Calculated properties

3C-SiC in F-43m, Sc on C's site by DFT-r2SCAN -> distance from the Sc atom to its nearest neighbour, C (charge +1) 2.15 Å, displacement of the Sc atom from the lattice site (charge +1) 1.33 Å